At the DFT-r2SCAN level, a Si vacancy with added 3 H near the interface of SiO2 on 4H-SiC(11-20) (Δz = 2.3 Å into 4H-SiC from interface 1) (remark: one site in one model; the same calculation in HSE06 missed its lab check) shows a thermodynamic transition level ε(0/-1) relative to the 4H-SiC valence band maximum of 1.14 eV.